Computed values

Compound & Space group & Theory & Computed absorption onset relative to the band gap [eV] & Direct optical absorption onset E_onset at 10 μm⁻¹ [eV] & Optical absorption coefficient for vertical transitions at a wavelength of 589 nm [per μm] & Ideal solar conversion efficiency of a 0.5 micron thick PV cell without phonon-assisted absorption [%] \\
\hline
monoclinic Na2Y2NpSe6 & C2/m, No. 12 & r2SCAN+rVV10 shifted to the HSE06 gap & 0.16 & 3.00 & 0.00 & 9.9 \\